[r²SCAN] Ba2UCrO6 (space group P4/mmm), P4/mmm order with 33% unlike pairs (remark: doubtful: it includes the strain energy of another functional's geometry): ΔE relative to the Fm-3m configuration = 70.58 meV/atom
[HSE06] Hf6ZrTiN2 (space group P4/mmm), P4/mmm order with 67% unlike pairs (remark: doubtful: it includes the strain energy of another functional's geometry): ΔE relative to the Fm-3m configuration = -5.206 meV/atom
[r²SCAN] ordered Mg0.5Zn0.5Pd (space group P4/mmm), P4/mmm atomic arrangement with 33% mixed pairs: ΔE relative to the Fm-3m configuration = 3.893 meV/atom
[BEEF-vdW] AlCu2Ti (space group Pm-3m) (remark: doubtful: it includes the strain energy of another functional's geometry): ΔE relative to the Fm-3m configuration = 101.1 meV/atom
[OFR2] ZnCu2Sc (space group Pm-3m) (remark: doubtful: it includes the strain energy of another functional's geometry): ΔE relative to the Fm-3m configuration = 58.37 meV/atom
[LDA] BiAgCs2Cl6 (space group P4/mmm), P4/mmm atomic arrangement with 33% mixed pairs (remark: doubtful: it includes the strain energy of another functional's geometry): ΔE relative to the Fm-3m configuration = 63.12 meV/atom
[r2SCAN+D3(BJ)] Sr2TiRuO6 (space group P4/mmm), P4/mmm order with 33% unlike pairs (remark: doubtful: it includes the strain energy of another functional's geometry): ΔE relative to the Fm-3m configuration = 34.46 meV/atom
[PET-OMat-S (machine-learned potential)] SnAlFe6C2 (space group P4/mmm), P4/mmm atomic arrangement with 67% mixed pairs: ΔE relative to the Fm-3m configuration = -5.155 meV/atom